First-principles data

mBEEF predicts that a neutral Hf vacancy (V_{Hf}) in Al3Ti2Hf2 (space group Cmmm) (28-site supercell, all Δμ = 0 relative to the elemental phases) (remark: doubtful: it includes the strain energy of another functional's geometry) has a defect formation energy of 3.86 eV.

hybrid DFT (HSE06) gives a neutral Ag vacancy (V_{Ag}) (4-fold site) in Ag6Ba2As5 (space group I4/mmm) (26-site supercell, all Δμ = 0 relative to the elemental phases) (remark: doubtful: it includes the strain energy of another functional's geometry) a defect formation energy of 0.38 eV.

r2SCAN+SOC gives the neutral Ca self-interstitial (Ca_{i}) in CaCs4F5 (space group I4/m) (30-site supercell, all Δμ = 0 relative to the elemental phases) (remark: doubtful: it includes the strain energy of another functional's geometry) a defect formation energy of 2.43 eV.

PET-OMAD-S (machine-learned potential) predicts that a neutral Zr-on-Bi antisite in Zr6GaBi2 (space group P-62m) (27-atom cell, from the pure elements) has a defect formation energy of 2.32 eV.

vdW-DF2 predicts that neutral interstitial F (F_{i}) in In7As5Sb2 (space group Cm) (42-site supercell, all Δμ = 0 relative to the elemental phases) (remark: doubtful: it includes the strain energy of another functional's geometry) has a defect formation energy of -2.64 eV.

PET-OMAD-S (machine-learned potential) gives a neutral Sb vacancy (V_{Sb}) in Sn2AgAu7Sb2 (space group C2/m) (24-site supercell, all Δμ = 0 relative to the elemental phases) a defect formation energy of 0.99 eV.

PET-OMAD-S (machine-learned potential) gives a neutral H interstitial in VIr6Rh (space group P4/mmm) (32-atom cell, from the pure elements) a defect formation energy of 0.52 eV.

r2SCAN+D3(BJ)-ATM+SOC predicts that a neutral Al vacancy in Pd9Al2Bi (space group P4/mmm) (48-atom cell, from the pure elements) (remark: doubtful: it includes the strain energy of another functional's geometry) has a defect formation energy of 3.70 eV.

hybrid DFT (HSE06) predicts that a neutral Pd vacancy (V_{Pd}) (site 2 of 3) in Al6AuPd5 (space group P2/m) (24-site supercell, all Δμ = 0 relative to the elemental phases) (remark: doubtful: it includes the strain energy of another functional's geometry) has a defect formation energy of 2.09 eV.

DFT (PBEsol) gives a neutral S vacancy (V_{S}) (site 2 of 4) in Pb6MgS7 (space group P-1) (28-site supercell, all Δμ = 0 relative to the elemental phases) a defect formation energy of 2.25 eV.

r2SCAN+SOC gives neutral interstitial H (H_{i}) in Y3GeTe2 (space group P-3m1) (24-site supercell, all Δμ = 0 relative to the elemental phases) a defect formation energy of 0.06 eV.

MACE-MPA-0 (machine-learned potential) predicts that the neutral C self-interstitial (C_{i}) in Si8C7Ge (space group F-43m) (64-site supercell, all Δμ = 0 relative to the elemental phases) has a defect formation energy of 2.74 eV.